{"formula": "gas-phase abstraction from Ga(CH3)3 by atomic hydrogen to form Ga(CH2)(CH3)2 and H2", "xc": "ωB97M-V//ωB97X-D3(BJ)", "Eckart tunnelling correction κ for the highest-energy TS at 100 °C": 4.4, "Eckart tunnelling correction κ for the highest-energy TS at 200 °C": 2.4, "Eckart tunnelling correction κ for the highest-energy TS at 300 °C": 1.8, "Eckart tunnelling correction κ for the highest-energy TS at 400 °C": 1.6}
{"formula": "O_Al in CuAl2(001) (θ phase, Al termination, depth 2.3 Å)", "case": "O moves off-site on relaxation", "xc": "RPBE on rescaled rev-vdW-DF2 geometries", "remark": "the same calculation in rev-vdW-DF2 missed its lab check on pure metals; metastable, as the impurity lies lower away from the site", "O_Al defect formation energy with chemical potentials from gas-phase H2O minus H2 for O and the elemental solid for Al [eV]": 0.01, "seg. energy (ref. like site at depth 4.7 Å, negative favors this site) [eV]": 0.13}